Simulation summary

Crystal	Space group	Case	Method	Remark	Result
gaseous ZnCl2(C2H4)	-	name: dichloro(ethylene)zinc	G0W0@ωB97X-D3(BJ)//ωB97X-D3(BJ)	not checked against measurements	binding energy of occupied level 14 counted down from the HOMO, degenerate levels counted once 24.5 eV; binding energy of occupied level 15 counted down from the HOMO, degenerate levels counted once 26.1 eV
GaN	P63mc	Ge on Ga's site at the threading edge (a-type) dislocation, Burgers vector 1/3⟨11-20⟩, line along [0001], glide plane (1-100), core structure: 8 ring, one defect per 10.4 Å of line	DFT (r2SCAN)	this method missed its lab check in Si; the clean core has a lower form, which was corrected for	E_b to the dislocation (q = +1, E_b > 0 attractive) 0.51 eV
the reaction Si2Cl6* → 2 SiCl3* on Co/Si-terminated CoSi(100) precovered with 6.8 Cl per nm²	-	1.17 nm² cell	RPBE//rev-vdW-DF2	the layer rearranges into a higher form than its reference, and a lower one may exist; only an estimate, as no saddle converged	E_TS relative to the gas-phase reactant 6.17 eV
α-quartz SiO2	P3221	Hf on Si's site next to interstitial Cu, charge +2, spin 1/2, about C1 symmetry, nucleus: Cu with 4 O at 1.89 to 2.24 Å, part of the defect and with the most spin	r2SCAN on HSE06 geometries	transition-metal guests' couplings missed their lab check; much of the isotropic part may be the PAW potential's error; the orbital term is left out, and may be large	A_iso(⁶³Cu) 36.0 MHz